First-principles data

Compound	Space group	Case	Method	Remark	Isotropic ¹¹⁹Sn hyperfine coupling constant A_iso [MHz]	¹¹⁹Sn dipolar hyperfine coupling T (A∥ = a_iso + 2T) [MHz]
rutile SnO2	P42/mnm	Cd on Sn's site, charge 0, spin 1, about D2h symmetry, nucleus: Sn with 6 O at 2.05 to 2.07 Å, 2.05 Å from the atom with the most spin, mean of 8 alike	DD-PBE0 on HSE06 geometries	the isotropic part lacks core polarization	83.3	-1.39